Within harmonic transition-state theory on rev-vdW-DF2, the reaction Ir(MeCp)(chd)* + O* → Ir(cyclo[CH2CHCHCHCHCH])(MeCp)* + OH* on Ir(211) (chd: 1,3-cyclohexadiene) (remark: this method missed its lab check on barriers; a pose with a barely broken bond is lower; a much lower path may exist) is found to have a log10(k_rev/s⁻¹) at 300 °C, per site at unit coverages of -11.0.
Mo(CO)6* → Mo(CO)5* + CO* on Si-terminated tetragonal MoSi2(112) was studied in harmonic transition-state theory on RPBE//rev-vdW-DF2, where its log10(k_rev/s⁻¹) at 300 °C, per site at unit coverages equals -1.0 and its log10 of the reaction probability per gas-surface collision at 300 °C equals -22.4.
Within harmonic transition-state theory on RPBE//rev-vdW-DF2, OH_ads → H_ads + O_ads on NbSi2(10-12), Si-terminated (remark: the surface itself rearranges) is found to have a log10(k_rev/s⁻¹) at 300 °C, per site at unit coverages of 1.2.
Within harmonic transition-state theory on r²SCAN+rVV10//rev-vdW-DF2, the reaction SiFI* → SiF* + I* on Si-terminated TaSi2(10-12) (remark: the same calculation in rev-vdW-DF2 missed its lab check on barriers; the surface itself rearranges) is found to have a log10(k_rev/s⁻¹) at 300 °C, per site at unit coverages of 4.1.
the surface reaction SiCl2(ads) → SiCl(ads) + Cl(ads) on Co/Si-terminated CoSi(100) initially covered with 10.2 O adatoms per nm² (1.17 nm² cell) was studied in harmonic transition-state theory on rev-vdW-DF2 (remark: this method missed its lab check on clean surfaces' barriers; the surface itself rearranges; the layer rearranges into a lower form than its reference; an adsorbed state may be short-lived; the layer has a lower arrangement that the search missed; the saddle has no imaginary mode on a rigid slab; may include a further rebuilding of the surface; may be too fast, as any rise to the separated fragments isn't counted), where its log10(k_rev/s⁻¹) at 300 °C, per site at unit coverages equals 6.3.
the surface reaction SiClN(CH3)2_ads → N(CH3)2_ads + SiCl_ads on C54 TiSi2(111), Si termination was studied in harmonic transition-state theory on optB88-vdW//rev-vdW-DF2 (remark: the same calculation in rev-vdW-DF2 missed its lab check on barriers; a lower minimum than the products' lies just after the saddle), where its log10(k_rev/s⁻¹) at 300 °C, per site at unit coverages equals 9.6.
the surface reaction Ta(CH3)3Cl2* + AlH2* ⟶ Ta(CH3)3Cl* + AlH2Cl* on the Al-terminated Al3Ta(110) slab was studied in harmonic transition-state theory on optB88-vdW//rev-vdW-DF2 (remark: the same calculation in rev-vdW-DF2 missed its lab check on barriers; the path may rise further; only an estimate, as no saddle converged), where its log10(k_rev/s⁻¹) at 300 °C, per site at unit coverages equals -5.8.
MoO2F* → MoO2* + F* on Mo(110) precovered with 16.9 Si/nm² (1.12 nm² cell) was studied in harmonic transition-state theory on RPBE//rev-vdW-DF2 (remark: the barrier may be too high, as the path starts above the reactants' lowest state), where its log10(k_rev/s⁻¹) at 300 °C, per site at unit coverages equals 0.4.
the surface step Rh(CH3C(O)CHC(CH2)O)(C2H4)2* → Rh(C2H4)2* + CH3C(O)CHC(CH2)O* on the Rh(211) surface was studied in harmonic transition-state theory on r²SCAN+rVV10//rev-vdW-DF2 (remark: the same calculation in rev-vdW-DF2 missed its lab check on barriers; a pose with a barely broken bond is lower; the slab's lower magnetic state isn't used), where its log10(k_rev/s⁻¹) at 300 °C, per site at unit coverages equals 3.3.
the reaction SiCl2(CH3)2* → SiCl(CH3)2* + Cl* on Ru(0001) was studied in harmonic transition-state theory on RPBE//rev-vdW-DF2, where its log10(k_rev/s⁻¹) at 300 °C, per site at unit coverages equals -5.5 and its log10 of the reaction probability per gas-surface collision at 300 °C equals -14.7.
SiF3I(ads) → SiF2I(ads) + F(ads) on NiSi(111) with mixed Ni/Si termination was studied in harmonic transition-state theory on RPBE//rev-vdW-DF2 (remark: only an estimate, as no saddle converged), where its log10(k_rev/s⁻¹) at 300 °C, per site at unit coverages equals -3.5 and its log10 of the reaction probability per gas-surface collision at 300 °C equals -12.7.
Within harmonic transition-state theory on rev-vdW-DF2, the reaction Co(CH3CH(CH2)CH3)(tmeda)Cl* → Co(tmeda)Cl* + CH3CH(CH2)CH3* on Al/Co-terminated CoAl(110) (tmeda: tetramethylethylenediamine) (remark: this method missed its lab check on barriers; the barrier may be far too high, as the path may not begin at the reactant's lowest pose) is found to have a log10(k_rev/s⁻¹) at 300 °C, per site at unit coverages of 1.1.
the reaction Al(CH3CH(CH2)CH3)2* + TiCpCl3* → Al(CH3CH(CH2)CH3)2Cl* + TiCpCl2* on Al-terminated Al3Ti(110) was studied in harmonic transition-state theory on RPBE//rev-vdW-DF2 (remark: the program warned about an electronic state), where its log10(k_rev/s⁻¹) at 300 °C, per site at unit coverages equals 5.9.
Within harmonic transition-state theory on r²SCAN+rVV10//rev-vdW-DF2, the reaction Al(CH3)2Br* → Al(CH3)Br* + CH3* on W(110) (remark: the same calculation in rev-vdW-DF2 missed its lab check on barriers; a bond is so stretched that an adsorbate may be little more than its pieces; no saddle, as the path falls straight to the products; a reactant or product has no intact minimum) is found to have a log10(k_rev/s⁻¹) at 300 °C, per site at unit coverages of 7.3.
Within harmonic transition-state theory on r²SCAN+rVV10//rev-vdW-DF2, the reaction Ti(CH3CH(CH3)O)3N* → Ti(CH3CH(CH3)O)3* + N* on N/Ti-terminated TiN(100) (remark: the same calculation in rev-vdW-DF2 missed its lab check on barriers; the saddle has no imaginary mode on a rigid slab; a lower minimum than the products' lies just after the saddle) is found to have a log10(k_rev/s⁻¹) at 300 °C, per site at unit coverages of 11.9.